V3Sn5Ge (C2, #5)
functional: PBEsol
E_f: 0.04 eV per atom

Ca2Ni2OF11 (P1), middle pair
functional: LDA
net μ_spin per cell: 0.000 Bohr magnetons
largest local magnetic moment (spin contribution): 0.000 Bohr magnetons

TiAu2Al (P4/mmm, #123), (110)-oriented surface, film 4.3 angstroms in thickness
functional: r²SCAN
remark: doubtful
density of states within about 0.2 eV of the Fermi energy: 0.624 states/eV per atom
near-EF spin polarization: -7.82 %

PdPt3Ni4Sn8 (I4mm, #107)
functional: r²SCAN
mass per unit volume: 10.73 g/cm3
average nearest-neighbour interatomic distance: 2.636 Å
unit cell dimension a: 7.369 Å
unit-cell parameter c: 10.70 Å
average distance from Pd to its 10 nearest neighbors: 2.900 Å
average distance from Pt to its 10 nearest neighbors: 2.903 Å